First-principles data

Formula	Space group	Case	Theory	Remark	Result	experiment
CrMn2ScN	P4/mmm	-	PET-OMat-S (machine-learned potential)	-	shear modulus (Hill average) 70.93 GPa; Young's modulus (Hill average) 183.7 GPa; elastic constant C11 262.5 GPa; elastic constant C12 100.6 GPa; elastic constant C13 93.86 GPa; elastic constant C33 240.8 GPa	-
trigonal In3GaTe2Se2	P3m1, No. 156	+2% uniaxial strain along [1-100]	PBE+D3(BJ)	-	volume 31 Å³ per atom	-
triclinic lithium ditungstate	P-1, No. 2	+2% biaxial strain in the (001) plane, other dimensions held	PBEsol	-	electron effective mass 3.44 electron masses	-
rock-salt zirconium mononitride	-	-	PBEsol	-	elastic constant C44 120.4 GPa	C44 138 GPa (rock salt)
FePtPdNi	Pmmm	+1.2% biaxial strain in the (100) plane	EAM (force field)	-	energy relative to the unstrained cell 0.904 meV/atom; mean in-plane stress, positive in tension 0.843 GPa	-
cubic antiperovskite Ca3SnO	-	-	optB86b-vdW	-	bulk modulus 60 GPa	-
tetragonal lutetium orthoniobate	P-4m2, No. 115	-	rSCAN	doubtful: it includes the strain energy of another functional's geometry	formation energy -3.2 eV per atom	-
fluorite-type niobium dihydride	Fm-3m, No. 225	-	MACE-MPA-0 (machine-learned potential)	without LO-TO splitting	highest zone-center phonon 1322 cm⁻¹	-
La5Fe4Ni2Zn11	Cmmm	-	PBE	-	volume 19 Å³ per atom	-
HgZnSe2	P3m1	+2% biaxial strain in the (0001) plane, other dimensions held	PBE	-	energy relative to the unstrained cell 6.033 meV/atom; mean in-plane stress, positive in tension 1.957 GPa	-
orthorhombic Hf3WO8	Pmmm, No. 47	+2% biaxial strain in the (001) plane	PBEsol	-	lattice constant a 3.609 Å; lattice constant b 5.059 Å; lattice constant c 6.950 Å; density 11.09 g/cm³; mean distance to the nearest neighbour 2.153 Å; shortest distance from O to its first shell of neighbours 2.140 Å	-
BaLaNi2O6	P4/mmm	-	PBE	-	bulk modulus 158 GPa	-